Computed values

compound  case  theory  remark  specific resistance added to the clean boundary's [fΩ m²]  specific resistance [fΩ m²]  mean electron reflection probability [%]  Landauer conductance per area [×10¹⁵ S/m²]
Al substituting for Si at the Σ3 (112)[1-10] symmetric tilt grain boundary in fluorite CoSi2  2.89 solute atoms per nm²  LAK + Landauer transport  the same calculation in r2SCAN missed its lab check on pure metals' clean boundaries; may not be converged  0.18  1.98  61.5  0.3108